DFT results

Crystal; Space group; System; Functional; Remark; Result
tetragonal ZrTiPd; P4/nmm; -0.8% (001) biaxial strain; rSCAN; -; density of states within about 0.2 eV of the Fermi level 0.857 states/eV per atom
hexagonal MgYCu₂; P6₃/mmc; -; HSE06 hybrid DFT; -; density of states within about 0.2 eV of the Fermi level 0.565 states/eV per atom
PdCu; R-3m; -; OFR2; -; "density of states within about 0.2 eV of the Fermi level 0.483 states/eV per atom; mean Fermi velocity 6.097 10⁵ m/s"
NiAg2SnTe4; I-42m; -; DFT (PBEsol); -; density of states within about 0.2 eV of the Fermi level 0.623 states/eV per atom
tetragonal ordered Ta₂W₀.₅Mo₀.₅; P4/mmm; -; MS-PBEl; -; density of states within about 0.2 eV of the Fermi level 0.954 states/eV per atom
Pt2Mo-type MoNi₂; -; (001)-plane biaxial strain: -4.5%, cell clamped out of plane; DFT-LDA; -; "density of states within about 0.2 eV of the Fermi level 0.618 states/eV per atom; mean Fermi velocity 4.147 10⁵ m/s"
FeHfF6; R-3m; -; LDA+U; doubtful: the run may have ended in a false, metastable or unconverged electronic or spin state; "density of states within about 0.2 eV of the Fermi level 0.866 states/eV per atom; spin polarisation near the Fermi level -100 %"
orthorhombic BaCu; Cmcm; -; HSE06 hybrid DFT; doubtful: it relaxed to a cell whose proportions differ from the given one's by over 8%; "density of states within about 0.2 eV of the Fermi level 0.629 states/eV per atom; mean Fermi velocity 3.971 10⁵ m/s"
tetragonal SrScGa; P4/nmm; constrained to the SrScSn lattice; GAM; doubtful: it relaxed to a cell whose proportions differ from the given one's by over 8%; density of states within about 0.2 eV of the Fermi level 1.408 states/eV per atom
CrIr; Pmma; -; AM05; -; "density of states within about 0.2 eV of the Fermi level 0.858 states/eV per atom; mean Fermi velocity 3.904 10⁵ m/s"
rhombohedral Nb₄N₃; R-3m; -; r2SCAN meta-GGA; -; density of states within about 0.2 eV of the Fermi level 0.438 states/eV per atom
HfZrS2Te2; Cm; -; r²SCAN+D3(BJ)-ATM+SOC; -; density of states within about 0.2 eV of the Fermi level 0.081 states/eV per atom
rhombohedral IrRh; R-3m; -; DFT (PBEsol); -; "density of states within about 0.2 eV of the Fermi level 1.129 states/eV per atom; mean Fermi velocity 6.139 10⁵ m/s; shear modulus (Hill average) 211.2 GPa; Young's modulus (Hill average) 526.3 GPa; elastic constant C11 660.1 GPa; elastic constant C12 212.3 GPa"
tetragonal Ti₂Pd₂Cu₂InAl; P-4m2; -; r2SCAN meta-GGA; -; density of states within about 0.2 eV of the Fermi level 0.492 states/eV per atom
orthorhombic TaNb₂Cr₂Mo; Cmmm; -; DFT (PBEsol); -; density of states within about 0.2 eV of the Fermi level 0.771 states/eV per atom
cubic CaSrAgGa; F-43m; -; DFT (PBEsol); -; "density of states within about 0.2 eV of the Fermi level 0.734 states/eV per atom; mean Fermi velocity 5.060 10⁵ m/s; shear modulus (Hill average) 18.07 GPa; Young's modulus (Hill average) 46.77 GPa; elastic constant C11 51.59 GPa; elastic constant C12 30.97 GPa"